DFT results

Calculations on Ba2ZnSn3 (Pmm2) with DFT (r2SCAN) yield a Fermi-level DOS including spin-orbit effects of 0.43 per eV per atom.
Calculations on NiPd₄Pt (C2/m) with DFT (r2SCAN) yield a Fermi-level DOS including spin-orbit effects of 1.06 per eV per atom.